Simulation summary

Crystal	Space group	Method	Remark	Formation energy [eV atom⁻¹]
AgPdBr$_6$	C2/m	rev-vdW-DF2	-	-0.4
Hg$_5$PbS$_2$Te$_4$	P3m1	vdW-DF3-opt1	doubtful: it includes the strain energy of another functional's geometry	-0.1
Cu$_2$I$_4$BrCl	Pm	HSE06	-	-0.3
Ag$_2$C$_3$S$_3$	P$\bar{1}$	BEEF-vdW	doubtful: it includes the strain energy of another functional's geometry	0.1